First-principles data

Compound  Case  Theory  Remark  Stable charge with the Fermi level at the VBM of amorphous InGa3Zn2O8 [e]  Stable charge with the Fermi level at the CBM of amorphous InGa3Zn2O8 [e]
oxygen-vacancy–nitrogen complex near the interface of an amorphous HfO2 film on amorphous InGa3Zn2O8  0.2 angstroms inside the HfO2 (amorphous) from interface 1  TASK  one site in one model; shallow levels aren't counted; the passivant doesn't stay bonded at the defect; includes a wider rearrangement of the stack  4  -1
interstitial-type O defect near the boundary of non-crystalline Al2O3 on non-crystalline InGa3Zn2O8  6.4 Å into the amorphous InGa3Zn2O8 from interface 2, bonded to 1 O at charge +2, bonded to 1 Ga + 2 In + 1 Zn at charge -2  TASK  one site in one model; shallow levels aren't counted; the defect moves or rebonds away from this site  2  -2